First-principles data

When the gas-phase reaction Hf(NMe2)4(SMe2) → Hf(NMe2)4 + Me2S is calculated with PBE0-D3(BJ), the Hf-S distance to the leaving ligand in the reactant is 2.922 Å, the total Wiberg-Mayer bond order to the leaving ligand is 0.24, the relaxed force constant of the bond that breaks is 31 N/m, the Bader charge on the leaving ligand in the reactant is 0.04 e and the electronic dissociation energy to unrelaxed fragments is 74 kJ/mol.